[r²SCAN] Sn2CdMgK4 (P-6m2): spectral reflectance R(λ) at 450 nm = 51 %, spectral reflectance R(λ) at 550 nm = 48 %, spectral reflectance R(λ) at 633 nm = 46 %, spectral reflectance R(λ) at 650 nm = 44 %
[r²SCAN+rVV10] BaSc2Bi2 (I4/mmm): absorptive part of the interband relative permittivity at 3 eV = 9.4, absorptive part of the interband relative permittivity at 5 eV = 9.2
[r²SCAN] PaKRb2F8 (I-4m2): energy above the convex hull = 3 meV atom⁻¹, cohesive energy per atom = 4.96 eV/atom, ρ = 4.39 g/cm3, E_form (SOC) = -3.657 eV/atom
[r²SCAN] AgIn5Ga2 (Cmcm): electron occupation of the 4s subshell per gallium atom = 1.3, occupied Ga 4s band centre relative to E_F = -5.69 eV, electron occupation of the 4p subshell per gallium atom = 2.0, occupied Ga 4p band centre relative to E_F = -3.88 eV